First-principles data

formula & symmetry & case & functional & E$_{strain}$ [meV per atom] & mean in-plane stress (negative in compression) [GPa] \\
\hline
RuNbO$_4$ & Cmmm, No. 65 & +0.8% isotropic strain within the (100) plane & MACE-MPA-0 (machine-learned potential) & 1.836 & 3.139 \\